Simulation summary

Task: estimate the r²SCAN on r²SCAN+rVV10 geometries result for a Br atom (in AlBr; bonded to Al) of the adsorbed product of the step O-H* + O-AlBr2* → (O)2AlBr* + HBr (earlier: AlBr3 monomer binds at O-H and loses Br as HBr) on am-SiO2 with a surface OH concentration of 4.1 per nm² (adsorbed at a surface density of 0.69 × 10¹⁴ per cm²) (remark: one small patch, and a learned potential made the glass; the surface is metastable, as it has a lower form; the product may have lower forms).
Answer: ground-state q_Bader(Br) -0.77 e, Bader charge on Br in the core-hole state, including the charge of the hole 0.07 e and Bader electron gain ΔN of the adsorbate in response to core ionization (overestimates the transferred charge) 0.15

Task: estimate the HSE06 result for the Ti_Hf–V_O center in polar orthorhombic HfO2 in Pca2_1 (charge -1, spin 1/2, on the O site with 4 Hf at a mean 2.18 Å, about C1 symmetry, nucleus: Ti with 6 O at 1.99 to 2.56 Å, part of the defect and with the most spin) (remark: transition-metal guests' couplings missed their lab check; much of the isotropic part may be the PAW potential's error; the electron may be partly the host's own; the orbital term is left out, and may be large).
Answer: ⁴⁷Ti Fermi contact term a_iso 38.3 MHz